With r²SCAN, we obtain for a sulfur dopant on an oxygen site adjacent to an oxygen vacancy in monoclinic hafnia (on the O site with 3 Hf neighbours at a mean 2.08 Å and the O site with 3 Hf neighbours at a mean 2.08 Å, net spin 1 μB at charge +3 and 0 μB at charge +2, in a metastable form at charge +2) (remark: it has rearranged away from the named sites; one charge is never the lowest (negative U); the host also self-traps holes; from an extrapolated curve; such barriers missed their lab check, and real ones can be far lower) a hole capture barrier E$_b$ (classical, CCD, initial charge state q = +2) of 0.06 eV and a Marcus-theory energy barrier to hole capture, initial charge +2 of 0.07 eV.
With DD-r2SCAN, we obtain for a platinum dopant on a silicon site in 3C-silicon carbide (net spin 2 μB at charge 0 and 3 μB at charge -1) (remark: the spin is unsure; the carrier changes its orbital on the way; such barriers missed their lab check, and real ones can be far lower) an E$_b$,n (classical, CC diagram, q = 0 before capture) of 0.16 eV, a Marcus barrier for conduction-band electron capture by the 0 charge state of 0.19 eV and a Marcus-theory energy barrier to hole capture, initial charge -1 of 2.08 eV.